ωB97M-V/SMD//B3LYP-D4 predicts that the attack of aqueous F⁻ that breaks the Si–Si bond of the SiGe cluster model SiF3-Si(SiH3)2GeH3 (3 additional explicit H₂O, etchant at 1 mol L⁻¹, associative reaction path) (remark: this method missed its lab check; the vibrations don't confirm a saddle) has a Gibbs free energy of TS3 relative to separated reactants (Si–Si cleavage, 25 °C) of 15.7 kJ mol⁻¹. LC-ωPBE-D3(BJ)/SMD//B3LYP-D4 gives neutral Si–Ge bond hydrolysis in Si(OH)F2–GeH3 (SiGe cluster model) in water (neat H₂O, associative path, 3 added explicit H₂O) (remark: this method missed its lab check; in ωB97M-V/SMD it lies below a neighboring minimum, so is no barrier from that side) a ΔG(separated reactants → TS3) at 25 °C with 2 H transfers in TS3 of 64.2 kJ mol⁻¹. LC-ωPBE-D3(BJ)/SMD//B3LYP-D4 predicts that the aqueous cleavage of the Ge-Ge bond of GeH(GeH3)(OH)-GeH3 (a cluster model of germanium) by HF with H3O⁺ (3 more waters included explicitly, 1 mol dm⁻³ etchant with its components already associated, proceeds associatively) (remark: this method missed its lab check; in ωB97M-V/SMD it lies below a neighboring minimum, so is no barrier from that side) has a Gibbs free energy of TS3 (H transfer) relative to the separated reactants at 25 °C of 154.8 kJ mol⁻¹. LC-ωPBE-D3(BJ)/SMD//B3LYP-D4 gives the aqueous cleavage of the B-O bond of B(OH)F-OSi(OH)3 (a cluster model of borosilicate glass) by F⁻ with NH4⁺ (3 further explicit waters, etchant at 1 mol/L, its parts already together, associative path) (remark: this method missed its lab check; no saddle was found, so a constrained structure stands in for it) a ΔG(TS3, B–O cleavage) vs. separated reactants at 25 °C of 56.8 kJ mol⁻¹. r²SCAN-D4/SMD//B3LYP-D4 gives Si-H scission in SiH(CH3)2-H, a cluster model of hydrogen-rich SiC or SiCO, by OH⁻ in water (3 additional explicit H₂O, etchant at 1 mol L⁻¹, associative reaction path) (remark: this method missed its lab check; in ωB97M-V/SMD it lies below a neighboring minimum, so is no barrier from that side) a Gibbs free energy of TS3 (H transfer) relative to the separated reactants at 25 °C of 22.9 kJ mol⁻¹. ωB97M-V/SMD//B3LYP-D4 predicts that the aqueous cleavage of the Si-O bond of Si(OSi(OH)3)F2-OSi(OH)3 (a cluster model of SiO2) by HF2⁻ (3 further explicit waters, etchant at 1 mol/L, associative path) (remark: this method missed its lab check; in ωB97M-V/SMD it lies below a neighboring minimum, so is no barrier from that side) has a Gibbs free energy of TS3 (H transfer) relative to the separated reactants at 25 °C of -13.9 kJ mol⁻¹. ωB97M-V/SMD//B3LYP-D4 predicts that the cleavage of the Ga–As bond by HF in water for the Ga(OH)2(H2O)-AsH2 cluster model of GaAs (1 M etchant, 2 more waters treated explicitly, bond from the metal to the incoming group forms first) (remark: this method missed its lab check; in ωB97M-V/SMD it lies below a neighboring minimum, so is no barrier from that side; includes the metal's uptake of water; the metal may hold too few waters) has a ΔG(TS3, Ga–As cleavage) vs. separated reactants at 25 °C of -6.2 kJ mol⁻¹. ωB97M-V/C-PCM//B3LYP-D4 gives the aqueous cleavage of the Si-N bond of Si(SiH3)2(NH2)-NHSiH3 (a cluster model of silicon-rich nitride) by HF with H3O⁺ (3 more waters included explicitly, 1 mol dm⁻³ etchant with its components already associated, proceeds associatively) (remark: this method missed its lab check; no saddle was found, so a constrained structure stands in for it) a ΔG(TS3, Si–N cleavage) vs. separated reactants at 25 °C of -47.0 kJ mol⁻¹. LC-ωPBE-D3(BJ)/SMD//B3LYP-D4 predicts that the aqueous cleavage of the Si-N bond of Si(OH)F2-NHSiH3 (a cluster model of silicon nitride) by HF with H3PO4 (3 further explicit waters, etchant at 1 mol/L, its parts already together, associative path) (remark: this method missed its lab check; no saddle was found, so a constrained structure stands in for it) has a ΔG(TS3, Si–N cleavage) vs. separated reactants at 25 °C of -0.2 kJ mol⁻¹. PBE0-D3(BJ)/SMD//B3LYP-D4 gives aqueous Si-N scission of Si(NHSiH3)(NH2)2-NH2 (SiN cluster model) by 2 HF (3 more waters included explicitly, 1 mol dm⁻³ etchant with its components already associated, proceeds associatively) (remark: this method missed its lab check) a ΔG‡ of TS3 for Si–O formation with H transfer at 25 °C, measured from the separated reactants of -31.8 kJ mol⁻¹, a G(INT4, adduct) − G(separated reactants) at 25 °C of -61.2 kJ mol⁻¹, a Gibbs energy change from the separated reactants to the fifth intermediate (adduct) at 25 °C of -52.6 kJ mol⁻¹, a TS4 Gibbs energy ΔG referenced to the separate reactants at 25 °C (transfer of hydrogen) of -49.5 kJ mol⁻¹, a Gibbs free energy of intermediate 6 (adduct) relative to the separated reactants at 25 °C of -111.4 kJ mol⁻¹ and a G_rel of the 5th TS (Si-N bond scission, T = 25 °C, referenced to separated reactants) of -75.0 kJ mol⁻¹. ωB97M-V/C-PCM//B3LYP-D4 predicts that neutral Si–Ge bond hydrolysis in Si(GeH3)(OH)2–GeH3 (SiGe cluster model) in water (neat H₂O, associative path, 4 added explicit H₂O) (remark: this method missed its lab check; in ωB97M-V/SMD it lies below a neighboring minimum, so is no barrier from that side) has a Gibbs free energy of TS3 (H transfer) relative to the separated reactants at 25 °C of 47.4 kJ mol⁻¹. r²SCAN-D4/SMD//B3LYP-D4 predicts that HF + H3PO4 attack on the B-O bond of the borosilicate glass cluster B(OH)F-OSi(OH)3, aqueous phase (3 more waters included explicitly, 1 mol dm⁻³ etchant with its components already associated, proceeds associatively) (remark: this method missed its lab check; no saddle was found, so a constrained structure stands in for it) has a TS3 free energy relative to infinitely separated reactants (B–O scission with 2 H transfers, T = 25 °C) of 23.0 kJ mol⁻¹. ωB97M-V/SMD//B3LYP-D4 gives the reaction in water in which H2O2, acting with HF, oxidizes the Ge–Si bond of Ge(OH)3-SiH3 (a molecular model of SiGe) (extra explicit H2O: 3, etchant: 1 M and preassociated, oxidation: multistep) (remark: this method missed its lab check; in ωB97M-V/SMD it lies below a neighboring minimum, so is no barrier from that side) a ΔG(separated reactants → TS3) at 25 °C with 2 H transfers in TS3 of -5.2 kJ mol⁻¹. r²SCAN-D4/SMD//B3LYP-D4 gives the aqueous-phase attack of the H2PO4⁻ ion that cleaves the Si–N bond of Si(NH2)2F-NHSiH3 (a cluster representing silicon nitride) (3 additional explicit H₂O, etchant at 1 mol L⁻¹, associative reaction path) (remark: this method missed its lab check; no saddle was found, so a constrained structure stands in for it) a ΔG(TS3, Si–N cleavage) vs. separated reactants at 25 °C of 9.1 kJ mol⁻¹. r²SCAN-D4/SMD//B3LYP-D4 gives aqueous Mo-O scission with the HF/H3O⁺ pair as the etchant (MoO2(OH)-OMoO2OH cluster for MoO3) (extra explicit H2O: 3, etchant: 1 mol/L, preassociated, pathway: metal binds incoming ligand first) (remark: this method missed its lab check; no saddle was found, so a constrained structure stands in for it; includes the metal's uptake of water; the metal may hold too few waters; forms with a further bridge, which can be much lower, were left out) a ΔG(TS3, Mo–O cleavage) vs. separated reactants at 25 °C of 20.5 kJ mol⁻¹. ωB97M-V/SMD//B3LYP-D4 gives the cleavage of the In–As bond by HBr in water for the In(OH)2(H2O)-AsH2 cluster model of InAs (extra explicit H2O: 3, etchant: 1 mol/L, preassociated, pathway: metal binds incoming ligand first) (remark: this method missed its lab check; in ωB97M-V/SMD it lies below a neighboring minimum, so is no barrier from that side; includes the metal's uptake of water; the metal may hold too few waters) a ΔG(TS3, In–As cleavage) vs. separated reactants at 25 °C of -26.4 kJ mol⁻¹. DLPNO-CCSD(T)/CBS//B3LYP-D4 plus ωB97M-V/SMD solvation predicts that the cleavage of the Si–O bond by HF in water for the Si(OSiH3)F2-OSiH3 cluster model of SiO2 (2 additional explicit H₂O, etchant at 1 mol L⁻¹, associative reaction path) (remark: this method missed its lab check) has a ΔG(TS3, Si–O cleavage) vs. separated reactants at 25 °C of 46.3 kJ mol⁻¹ and a Gibbs energy ΔG of the post-reactive complex relative to the reactants at infinite separation (25 °C) of 35.5 kJ mol⁻¹. LC-ωPBE-D3(BJ)/SMD//B3LYP-D4 gives the aqueous-phase Si–O bond cleavage of Si(NH2)(OH)2–OSiH3 (silicon oxynitride cluster) by OH⁻ in the presence of N(CH3)4⁺ (3 more waters included explicitly, 1 mol dm⁻³ etchant with its components already associated, proceeds associatively) (remark: this method missed its lab check; in ωB97M-V/SMD it lies below a neighboring minimum, so is no barrier from that side) a Gibbs free energy of TS3 (H transfer) relative to the separated reactants at 25 °C of -6.3 kJ mol⁻¹. PBE0-D3(BJ)/SMD//B3LYP-D4 predicts that the aqueous cleavage of the Si-O bond of Si(OH)F2-OSiH3 (a cluster model of SiO2) by water (1 further explicit water, in pure water, associative path) (remark: this method missed its lab check; in ωB97M-V/SMD it lies below a neighboring minimum, so is no barrier from that side) has a Gibbs free energy of TS3 (H transfer) relative to the separated reactants at 25 °C of 54.2 kJ mol⁻¹ and a Gibbs free energy change at 25 °C on going from the separated reactants to transition state 4 (breaking of the Si-O bond) of 41.6 kJ mol⁻¹. DLPNO-CCSD(T)/CBS//B3LYP-D4 plus ωB97M-V/SMD solvation gives the aqueous cleavage of the Si-Si bond of Si(OH)3-SiH2CH3 (a cluster model of carbon-doped silicon) by F⁻ (3 additional explicit H₂O, etchant at 1 mol L⁻¹, associative reaction path) (remark: this method missed its lab check; in ωB97M-V/SMD it lies below a neighboring minimum, so is no barrier from that side) a Gibbs free energy of TS3 (H transfer) relative to the separated reactants at 25 °C of 51.1 kJ mol⁻¹. LC-ωPBE-D3(BJ)/SMD//B3LYP-D4 predicts that the cleavage of the Ga–P bond by H3PO4 in water for the Ga(OH)2(H2O)-PH2 cluster model of GaP (1 M etchant, 6 more waters treated explicitly, bond from the metal to the incoming group forms first) (remark: this method missed its lab check; in ωB97M-V/SMD it lies below a neighboring minimum, so is no barrier from that side; includes the metal's uptake of water; the metal may hold too few waters) has a ΔG(TS3, Ga–P cleavage) vs. separated reactants at 25 °C of -22.2 kJ mol⁻¹. PBE0-D3(BJ)/SMD//B3LYP-D4 gives Si–N bond scission in aqueous Si(NH2)3-NHBH2, a molecular model of SiBN, by H2O with the aid of H3PO4 (3 additional explicit H₂O, etchant at 1 mol L⁻¹, associative reaction path) (remark: this method missed its lab check; in ωB97M-V/SMD it lies below a neighboring minimum, so is no barrier from that side) a Gibbs free energy of TS3 (H transfer) relative to the separated reactants at 25 °C of -66.5 kJ mol⁻¹. PBE0-D3(BJ)/SMD//B3LYP-D4 predicts that In(OH)2(H2O)-OIn(OH)2(H2O) + NH2OH(aq) (In–O cleavage, attack via the etchant's O, In2O3 cluster model) (1 M etchant, 3 more waters treated explicitly, bond from the metal to the incoming group forms first) (remark: this method missed its lab check; in ωB97M-V/SMD it lies below a neighboring minimum, so is no barrier from that side; includes the metal's uptake of water; the metal may hold too few waters; forms with a further bridge, which can be much lower, were left out) has a ΔG(TS3, In–O cleavage) vs. separated reactants at 25 °C of -20.9 kJ mol⁻¹. LC-ωPBE-D3(BJ)/SMD//B3LYP-D4 predicts that the aqueous cleavage of the Si-N bond of Si(NHSiH3)2(NH2)-NHSiH3 (a cluster model of silicon nitride) by OH⁻ with N(CH3)4⁺ (3 further explicit waters, etchant at 1 mol/L, its parts already together, associative path) (remark: this method missed its lab check; in ωB97M-V/SMD it lies below a neighboring minimum, so is no barrier from that side) has a ΔG(TS3, Si–N cleavage) vs. separated reactants at 25 °C of 42.0 kJ mol⁻¹. ωB97M-V/C-PCM//B3LYP-D4 predicts that the wet-etch step in which aqueous OH⁻ breaks the Si-O bond of the SiO2 cluster model SiF3-OSiH3 (4 additional explicit H₂O, etchant at 1 mol L⁻¹, associative reaction path) (remark: this method missed its lab check; in ωB97M-V/SMD it lies below a neighboring minimum, so is no barrier from that side) has a ΔG(separated reactants → TS3) at 25 °C with 2 H transfers in TS3 of -16.9 kJ mol⁻¹ and a TS4 Gibbs energy ΔG referenced to the separate reactants at 25 °C (transfer of hydrogen) of -23.9 kJ mol⁻¹.